DFT results

TiGeO4 in I-4m2 was studied in LAK (remark: doubtful: it includes the strain energy of another functional's geometry), where its formation energy referenced to the I41/amd phases of TiO2 and GeO2 equals 13.27 meV/atom.

Within LAK, TiGe3O8 in #21 (remark: doubtful: it includes the strain energy of another functional's geometry) is found to have a formation energy referenced to the I41/amd phases of TiO2 and GeO2 of 14.01 meV/atom.